Computed values

compound, symmetry, case, method, remark, result
BaAl2SiSe6, P1, "+2.4% biaxial strain in the (010) plane, other dimensions held", HSE06, -, "computed lowest direct band-gap energy E_dir 3.615 eV; E_strained − E_unstrained 5.478 meV atom⁻¹; average in-plane normal stress (+ tensile, − compressive) 1.252 GPa"
GaAlBP3, No. 44, using the GaAlBAs3 cell parameters, r²SCAN, without LO-TO splitting, highest phonon wavenumber at q = 0 (without LO–TO splitting) 587 cm^-1